First-principles data

Ba₃TeS₂ (Immm, #71) was studied in r²SCAN+rVV10, where its heat of formation equals -2.3 eV per atom.

SiF₄ (I-43m, #217) was studied in r²SCAN+rVV10, where its B_0 equals 12 GPa.